First-principles data

Q: What does HSE06 hybrid DFT give for a vacant oxygen site near the boundary between the Al2O3 overlayer and indium-terminated InAs(001) (4.5 Å into the amorphous Al2O3 from interface 2, the lower cation-terminated (001) face of InAs against Al2O3, at a site bonded to 3 Al, Fermi level at the VBM of InAs, against O2 molecules) (remark: one site in one model; not checked against measurements)?
A: The formation energy (charge +1) is 5.52 eV and the formation energy (charge 0) is 5.88 eV.